DFT results

Task: estimate the dielectric-dependent r2SCAN hybrid on r2SCAN geometries result for C substituting for Si at the Lomer dislocation in elemental silicon [Fd-3m] (Burgers vector 1/2⟨110⟩, line along ⟨110⟩, glide plane (001), core structure: 5/7 ring, one defect per 15.4 Å of line) (remark: the same calculation in r2SCAN missed its lab check; the crystal between the cell's cores is strongly sheared).
Answer: binding energy to the dislocation (positive if they attract, charge 0) 1.91 eV

Task: estimate the DFT (r2SCAN) result for the V_As defect at the 90° Shockley partial with As core in gallium monoarsenide [F-43m] (Burgers vector 1/6⟨112⟩, line along ⟨110⟩, glide plane (111), core structure: glide set, with the double-period reconstruction, one defect per 16.0 Å of line) (remark: this method missed its lab check in Si; includes the potential of a charged line, which depends on the cell; a neighbour fills the vacancy at the core or in the bulk).
Answer: binding energy to the dislocation (positive if they attract, Fermi level 0.2 eV above the valence band) 1.81 eV and binding energy to the dislocation (positive if they attract, Fermi level 0.82 eV above the valence band) 3.00 eV

Task: estimate the r2SCAN on PBEsol geometries result for Sb solute substituting for Mo at the edge dislocation with Burgers vector 1/2⟨111⟩ in molybdenum [Im-3m] (Burgers vector b = 1/2⟨111⟩, ξ = ⟨112⟩, glide on (110), linear defect density of 1 per 7.7 Å) (remark: this method missed its lab check in other metals).
Answer: binding energy to the dislocation (positive if they attract) 1.22 eV

Task: estimate the dielectric-dependent r2SCAN hybrid on r2SCAN geometries result for Ti substituting for Si at the 90° Si-core basal Shockley partial in carborundum [P63mc] (4H polytype, Burgers vector 1/3⟨1-100⟩, line along ⟨11-20⟩, glide plane (0001), core structure: glide set, with the double-period reconstruction, one defect per 12.3 Å of line) (remark: the same calculation in r2SCAN missed its lab check in Si).
Answer: binding energy to the dislocation (positive if they attract, charge 0) 0.89 eV